{"formula": "chromium tribromide", "sg": "R3̄", "xc": "r²SCAN+U+rVV10", "rms displacement along one axis at 0 K (Cr) [Å]": 0.044, "rms displacement along one axis at 0 K (Br) [Å]": 0.047}
{"formula": "Rb₂SnO₂", "sg": "P2₁2₁2₁", "xc": "r2SCAN meta-GGA", "rms displacement along one axis at 0 K (Rb) [Å]": 0.055, "rms displacement along one axis at 0 K (Sn) [Å]": 0.041, "rms displacement along one axis at 0 K (O) [Å]": 0.068}